According to r2SCAN+rVV10, the reaction O-H* + RuCp2 → O-Ru(C5H5)* + CpH (RuCp2 = bis(cyclopentadienyl)ruthenium) on methylated amorphous SiO2 (a model of SiOCH), with 2.8 Si-CH3 and 1.4 OH per nm² (1.45 nm² cell) (remark: this method missed its lab check on barriers; a lower path may exist; one patch of a glass that a learned potential made; the slab may have a lower form) has an activation barrier from the adsorbed state of 2.11 eV and a TS energy relative to separated reactants of 1.35 eV.
At the ωB97M-V//r2SCAN+rVV10 level, the reaction RuCpEt(CO)2 → Ru(C5H5)Et(CO)* + CO (RuCpEt(CO)2 = dicarbonyl(cyclopentadienyl)(ethyl)ruthenium) on amorphous Si3N4 with surface densities of 4.3 NH2 and 4.3 NH per nm² (1.16 nm² of surface per supercell) (remark: r2SCAN+rVV10 missed its lab check on barriers; an approximate top, which may be no true saddle; its edge-sharing tetrahedra may be unusually reactive; one patch of a glass that a learned potential made; the slab has a lower form) shows an activation barrier from the adsorbed state of 2.03 eV and a TS energy relative to separated reactants of 1.16 eV.
According to HSE06-D3(BJ)//r2SCAN+rVV10, the reaction aniline → NHPh* + H* (by N-H scission, opening one of the surface's Si-Ge bonds) on Si0.5Ge0.5(100), with OH on each dimer's Si and H on its Ge, on alternate sides of the row (1.22 nm² of surface per supercell) (remark: r2SCAN+rVV10 missed its lab check on barriers; a higher saddle may lie on the way; one random arrangement of the alloy) has an activation barrier from the adsorbed state of 0.95 eV and a TS energy relative to separated reactants of 0.12 eV.
At the r2SCAN+rVV10 level, the reaction H* + H* → H2(g) (recombinative desorption) at two bonded surface atoms (Ga-H and N-H) on otherwise clean GaN(10-10) (1.32 nm² cell) (remark: this method missed its lab check on barriers) shows an activation energy of 2.47 eV and a reverse barrier from the adsorbed products of 0.70 eV.
According to r2SCAN+rVV10, the etch step (*Si)2(*SiCl)Si• + Br2(g) → (*Si)2(*SiCl)SiBr + Br(g) (the dangling bond taking Br from Br2) on mono-Cl-terminated Si(100)-(2×1) (one Cl bonded to each dimer atom) (periodic surface cell, 1.18 nm² in area) (remark: this method missed its lab check on barriers; no saddle was found; semilocal DFT tends to lower or remove radicals' barriers) has a barrier height measured from the initial state of the reaction path of 0.00 eV and an effective barrier including desorption, defined as the largest rise from any state to a later state of 0.35 eV.
According to rev-vdW-DF2//r2SCAN+rVV10, the reaction Hf(NEtMe)4 → HfC12H32N4(H)* (in which the surface's O-H bond parts, with what it took from the surface in brackets; Hf(NEtMe)4 = tetrakis(ethylmethylamido)hafnium) at a full inhibitor layer of (dimethylamino)trimethylsilane (bound by SiMe3(NMe2) + H* → SiC3H9* + C2H7N; 2.5 per nm²), less one molecule per cell, on amorphous HfO2 with 6.7 OH per nm² (1.19 nm² cell) (remark: not checked against measurements; crowded by its periodic images; one patch of a glass that a learned potential made) has an activation barrier from the adsorbed state of 0.74 eV.
At the r2SCAN+rVV10 level, the ligand transfer O* + SOCl2 → O-SOCl* + Cl*, which hands Cl to a top In atom (originally bonded to 5 O) on clean (111) surface of bixbyite In2O3 (periodic surface cell, 1.78 nm² in area) (remark: not checked against measurements; the barrier may be largely the molecule's release from another site; the ligand ends on another atom) shows an activation energy from the adsorbed state of 0.64 eV, a TS energy relative to separated reactants of -0.45 eV and a reverse activation energy of 2.19 eV.
According to r2SCAN+rVV10, the ligand transfer F* + HCl → Cl* + HF, which hands Cl to a top Al atom (originally bonded to 6 F) on 6-coordinate surface site on α-AlF3(01-12) (periodic surface cell, 1.92 nm² in area) (remark: this method missed its lab check on barriers; a higher saddle may lie on the way; a lower path may exist; the barrier may be largely the molecule's release from another site; the saddle may be that of another motion) has an activation energy from the adsorbed state of 1.44 eV, a TS energy relative to separated reactants of 0.32 eV, a reverse barrier from the adsorbed products of 1.47 eV and an effective barrier including desorption, defined as the largest rise from any state to a later state of 1.50 eV.